DFT results

Pb3Zn3TeS2Se3 (P31m) by PBE (remark: doubtful: the cell is unstable against strain in DFT) → elastic stiffness constant C11 55.66 GPa, elastic stiffness constant C12 22.71 GPa, elastic stiffness constant C13 18.75 GPa, elastic stiffness constant C33 44.72 GPa, elastic stiffness constant C44 -8.38 GPa
rhombohedral In2BAl2N5 (R3m) by LDA → average electron effective mass 0.22 m_0
trigonal Zn3SSe2 (P3m1), uniaxially strained by -0.5% along [1-100] by PBEsol → atomic volume 21 Å^3/atom
MgHgCl4, freestanding sheet by PET-OMat-S (machine-learned potential) → ΔEf -1.4 eV per atom